compound & theory & remark & result \\
\hline
β-(In$_{0.25}$Ga$_{0.75}$)$_{2}$O$_{3}$/β-Al$_{0.75}$In$_{0.5}$Ga$_{0.75}$O$_{3}$ heterojunction, strained to β-In$_{0.25}$Ga$_{1.75}$O$_{3}$ (010) & a dielectric-dependent hybrid+SOC & this method failed a lab check: barrier for holes & valence band discontinuity ΔE$_{v}$ (positive if higher in β-(In0.25Ga0.75)2O3) 0.0192 eV \\
BaSnO$_{3}$/PbHfO$_{3}$ heterojunction, strained to BaHf$_{0.5}$Ti$_{0.5}$O$_{3}$ (001) & a dielectric-dependent hybrid+SOC & - & valence band discontinuity ΔE$_{v}$ (positive if higher in BaSnO$_{3}$) -1.24 eV; calculated E$_{g}$(BaSnO$_{3}$) 3.26 eV; calculated E$_{g}$(PbHfO$_{3}$) 3.58 eV \\
junction between K0.5Na0.5Nb0.5Sb0.5O3 and CaSnO3, coherently strained to (001)-oriented BiAl0.25Sc0.75O3 & a dielectric-dependent hybrid+SOC & - & valence band discontinuity ΔE$_{v}$ (positive if higher in K$_{0.5}$Na$_{0.5}$Nb$_{0.5}$Sb$_{0.5}$O$_{3}$) 0.318 eV; calculated E$_{g}$(K$_{0.5}$Na$_{0.5}$Nb$_{0.5}$Sb$_{0.5}$O$_{3}$) 4.77 eV; calculated E$_{g}$(CaSnO$_{3}$) 4.93 eV \\
ZnSe/InGaP (In fraction 0.6875) heterojunction, strained to Ge$_{0.875}$Sn$_{0.125}$ (110) & HSE06+SOC & - & valence band discontinuity ΔE$_{v}$ (positive if higher in ZnSe) -0.424 eV; calculated E$_{g}$(ZnSe) 2.10 eV; calculated E$_{g}$(In$_{0.6875}$Ga$_{0.3125}$P) 1.59 eV \\
In0.125Al0.4375Ga0.4375N/Al0.125Ga0.875N on Al0.625Ga0.375N(0001) & HSE06+SOC & this method failed a lab check: barrier for holes & valence band discontinuity ΔE$_{v}$ (positive if higher in In$_{0.125}$Al$_{0.4375}$Ga$_{0.4375}$N) -0.115 eV \\
Ge/AlGaAs (Al fraction 0.9375) heterojunction, strained to GaAs (110) & HSE06+SOC & - & valence band discontinuity ΔE$_{v}$ (positive if higher in Ge) 1.21 eV; calculated E$_{g}$(Ge) 0.711 eV; calculated E$_{g}$(Al$_{0.9375}$Ga$_{0.0625}$As) 1.96 eV \\
AlGaN (Al fraction 0.5)/GaN heterojunction, strained to AlN (0001) & HSE06+SOC & this method failed a lab check: barrier for holes & valence band discontinuity ΔE$_{v}$ (positive if higher in Al$_{0.5}$Ga$_{0.5}$N) -0.448 eV \\
PbHfO3/BiAl0.5Y0.5O3 on KTa0.75Nb0.25O3(001) & a dielectric-dependent hybrid+SOC & - & valence band discontinuity ΔE$_{v}$ (positive if higher in PbHfO$_{3}$) 0.311 eV; calculated E$_{g}$(PbHfO$_{3}$) 3.05 eV; calculated E$_{g}$(BiAl$_{0.5}$Y$_{0.5}$O$_{3}$) 3.59 eV \\
GeSn (Sn fraction 0.03125)/GaAs heterojunction, strained to GaAs (110) & HSE06+SOC & - & valence band discontinuity ΔE$_{v}$ (positive if higher in Ge$_{0.96875}$Sn$_{0.03125}$) 0.652 eV; calculated E$_{g}$(Ge$_{0.96875}$Sn$_{0.03125}$) 0.579 eV; calculated E$_{g}$(GaAs) 1.30 eV \\
NaTaO3/Ba0.5Pb0.5TiO3 on Ba0.5Pb0.5TiO3(001) & a dielectric-dependent hybrid+SOC & - & valence band discontinuity ΔE$_{v}$ (positive if higher in NaTaO$_{3}$) -1.01 eV; calculated E$_{g}$(NaTaO$_{3}$) 4.14 eV; calculated E$_{g}$(Ba$_{0.5}$Pb$_{0.5}$TiO$_{3}$) 2.55 eV \\
β-(In0.125Ga0.875)2O3/β-Al0.5In0.25Ga1.25O3 heterojunction, strained to β-(In0.125Ga0.875)2O3 (−201) & a dielectric-dependent hybrid+SOC & this method failed a lab check: barrier for holes & valence band discontinuity ΔE$_{v}$ (positive if higher in β-(In0.125Ga0.875)2O3) -0.0599 eV \\
PbTiO3/Sr0.5Pb0.5TiO3 on SrTiO3(001) & a dielectric-dependent hybrid+SOC & - & valence band discontinuity ΔE$_{v}$ (positive if higher in PbTiO$_{3}$) 0.0519 eV; calculated E$_{g}$(PbTiO$_{3}$) 2.41 eV; calculated E$_{g}$(Sr$_{0.5}$Pb$_{0.5}$TiO$_{3}$) 2.54 eV \\
Hg$_{0.25}$Mg$_{0.75}$Se$_{0.6875}$Te$_{0.3125}$/In$_{0.1875}$Al$_{0.8125}$As$_{0.375}$Sb$_{0.625}$ heterojunction, strained to GaSb (110) & HSE06+SOC & - & valence band discontinuity ΔE$_{v}$ (positive if higher in Hg$_{0.25}$Mg$_{0.75}$Se$_{0.6875}$Te$_{0.3125}$) -1.00 eV; calculated E$_{g}$(Hg$_{0.25}$Mg$_{0.75}$Se$_{0.6875}$Te$_{0.3125}$) 1.85 eV; calculated E$_{g}$(In$_{0.1875}$Al$_{0.8125}$As$_{0.375}$Sb$_{0.625}$) 1.45 eV \\
LaScO$_{3}$/BaZrO$_{3}$ heterojunction, strained to LaSc$_{0.75}$Lu$_{0.25}$O$_{3}$ (001) & a dielectric-dependent hybrid+SOC & - & valence band discontinuity ΔE$_{v}$ (positive if higher in LaScO$_{3}$) 0.390 eV; calculated E$_{g}$(LaScO$_{3}$) 6.13 eV; calculated E$_{g}$(BaZrO$_{3}$) 5.31 eV \\
GaN/AlGaN (Al fraction 0.125) heterojunction, strained to GaN (0001) & HSE06+SOC & this method failed a lab check: barrier for holes & valence band discontinuity ΔE$_{v}$ (positive if higher in GaN) 0.0888 eV \\
SrHfO$_{3}$/KNbO$_{3}$ heterojunction, strained to SrHfO$_{3}$ (001) & a dielectric-dependent hybrid+SOC & - & valence band discontinuity ΔE$_{v}$ (positive if higher in SrHfO$_{3}$) -0.729 eV; calculated E$_{g}$(SrHfO$_{3}$) 6.44 eV; calculated E$_{g}$(KNbO$_{3}$) 2.72 eV \\